{"formula": "SrAuSi3", "sg": "I4mm", "case": "(100) face, 8.9 Å thick", "xc": "DFT (PBE)", "surface energy [J/m^2]": 0.68}
{"formula": "monoclinic Nb6C5", "sg": "C2/m", "case": "(110) surface, 9.0 Å film", "xc": "DFT (PBEsol)", "average nearest-neighbour interatomic distance [Å]": 2.078, "film thickness measured between the outermost atomic centers [Å]": 7.957, "shortest interatomic distance [Å]": 2.017}
{"formula": "Ge3Si", "sg": "P63mc", "case": "Al substituting for Ge (next to 1 Ge and 3 Si), under -1.6% of biaxial strain in the (0001) plane, 16.7% Al", "xc": "DFT (PBEsol)", "lattice parameter a [Å]": 3.903, "c-axis length [Å]": 13.39, "mean distance between the dopant and its 4 nearest neighbours [Å]": 2.466, "volumetric strain based on volume per atom [%]": 2.414}
{"formula": "W2CSi", "sg": "P-6m2", "case": "(11-20) face, 7.4 Å thick", "xc": "DFT (PBEsol)", "surface energy [J/m^2]": 2.88}
{"formula": "Y2ScInN4", "sg": "I-4m2", "case": "Mg substituting for In, 1 in 4", "xc": "DFT (PBEsol)", "substitution energy E_sub [eV]": -0.81}
{"formula": "In2GaAl2N5", "sg": "Cm", "xc": "DFT (PBEsol)", "hole effective mass (harmonic mean over directions) [m0]": 0.927, "mixing enthalpy with respect to Cm Ga3Al2N5 and Cm In3Al2N5 [meV/atom]": 9.543}
{"formula": "wurtzite ZnO", "sg": "P63mc", "xc": "DFT (PBE)", "theoretical band gap [eV]": 0.94, "experiment": "band gap = 3.3 eV (adamantine, 300 K)"}
{"formula": "BiSb3Se2Te4", "sg": "Pm", "case": "sheet, 1-layer slab", "xc": "PBE+D3(BJ)", "theoretical Eg (direct) [eV]": 0.996}
{"formula": "Ga2Al2PN3", "sg": "I-42m", "xc": "PET-OMat-S (machine-learned potential)", "volume per atom [Å3/atom]": 13.3}
{"formula": "K2S3", "sg": "Cmc21", "case": "(100) face, 7.1 Å thick", "xc": "DFT (PBEsol)", "surface energy [J/m^2]": 0.26}
{"formula": "IrPd3", "sg": "P21/m", "case": "(010) face, 3.9 Å thick", "xc": "DFT (PBEsol)", "DOS near EF (about ±0.2 eV) [states/eV per atom]": 1.577}
{"formula": "Ga3Al2As2Sb3", "sg": "R3m", "xc": "DFT (PBE)", "lattice parameter a [Å]": 4.260, "c-axis length [Å]": 52.18}